CuAsSe in Pbcn by r²SCAN+rVV10 => calculated energy gap 0.1 eV